{"compound": "trigonal Ti6Al2O", "space_group": "#164", "method": "DFT-r2SCAN", "mean atomic volume [A^3/atom]": 15.0}
{"compound": "tetragonal Cs3Au2Br", "space_group": "#123", "method": "r²SCAN+D3(BJ)", "remark": "doubtful: it includes the strain energy of another functional's geometry", "formation energy [eV per atom]": -0.93}
{"compound": "ilmenite NiTiO3", "space_group": "R-3", "system": "Sc substituting for Ni, 1 in 8", "method": "DFT-PBEsol", "remark": "not the ground state", "total spin moment m_s of the cell [μB]": 13, "maximum atom-resolved spin moment [μB]": 1.463}
{"compound": "hexagonal Hf4ZnC2Sb", "space_group": "#187", "system": "neutral Hf-site vacancy (V_{Hf}) (site 2 of 2), pure-element reservoirs, 32-atom supercell", "method": "DFT-r2SCAN", "formation energy E_f [eV]": 4.63}
{"compound": "triclinic Pt3Cu16Au2Zn3", "space_group": "#1", "system": "dopants close together", "method": "MACE-MPA-0 (machine-learned potential)", "binding energy E_b of the defect pair (negative for attraction) [eV]": 0.038}
{"compound": "tetragonal Sc5GeTe4", "space_group": "#87", "method": "r²SCAN+D3(BJ)-ATM+SOC", "density of electronic states g(E) within roughly 0.2 eV on either side of the Fermi level [states/eV per atom]": 0.607}
{"compound": "rhombohedral Pt2Ag3", "space_group": "#166", "method": "optB88-vdW", "density of electronic states g(E) within roughly 0.2 eV on either side of the Fermi level [states/eV per atom]": 0.380}
{"compound": "wolframite-type MgMoO4", "space_group": "#13", "system": "Mo-site Pd (Pd_{Mo}), 1 out of 4", "method": "DFT (LDA)", "total spin moment m_s of the cell [μB]": 2, "maximum atom-resolved spin moment [μB]": 0.510}
{"compound": "Zr5Pb3Sn", "space_group": "P63/mcm", "method": "DFT-r2SCAN", "lattice parameter a [Å]": 8.922, "unit-cell parameter c [Å]": 6.028}
{"compound": "orthorhombic Fe3Ni2Pd3", "space_group": "#65", "method": "PET-OMat-S (machine-learned potential)", "B_0 [GPa]": 138}
{"compound": "triclinic Hf2S2SeTe", "space_group": "#1", "system": "neutral interstitial Li (Li_{i}), simulation box of 24 atoms", "method": "r²SCAN+D3(BJ)", "density of electronic states g(E) within roughly 0.4 eV on either side of the Fermi level [states/eV per atom]": 0.261}
{"compound": "monoclinic Ga5Al3As4Sb4", "space_group": "#8", "method": "r²SCAN+SOC", "remark": "doubtful: it includes the strain energy of another functional's geometry", "formation energy [eV per atom]": -0.35}